Task: estimate the HSE06 result for a selenium atom occupying an oxygen lattice site in monoclinic ZrO₂ (space group P2₁/c, #14) (charge +1, spin 1/2, on the O site with 3 Zr at a mean 2.09 Å, about C1 symmetry, nucleus: Zr with 6 O at 2.03 to 2.25 Å and 1 Se at 2.95 Å, 2.95 Å from the atom with the most spin) (remark: this charge is never the stable one; the isotropic part is numerically unsure by about 3 MHz; the isotropic part lacks core polarization).
Answer: zirconium-91 principal hyperfine coupling (smallest in magnitude) -2.90 MHz, A(⁹¹Zr) principal value (middle in magnitude) -3.29 MHz and ⁹¹Zr hyperfine interaction tensor eigenvalue of greatest magnitude -11.6 MHz

Q: What does HSE06 give for the complex formed by an aluminum atom occupying a hafnium lattice site and a silicon atom occupying a hafnium lattice site in ordered Hf₀.₅Zr₀.₅O₂ (space group Pc, #7) (polar orthorhombic phase, Hf and Zr in alternate (001) planes, charge 0, spin 1/2, about C1 symmetry, nucleus: Zr with 7 O at 2.02 to 2.37 Å, 2.15 Å from the atom with the most spin) (remark: a lower, rearranged state exists; the isotropic part is numerically unsure by about 3 MHz; the isotropic part lacks core polarization)?
A: The zirconium-91 principal hyperfine coupling (smallest in magnitude) is 6.18 MHz, the A(⁹¹Zr) principal value (middle in magnitude) is 7.74 MHz and the ⁹¹Zr hyperfine interaction tensor eigenvalue of greatest magnitude is 8.23 MHz.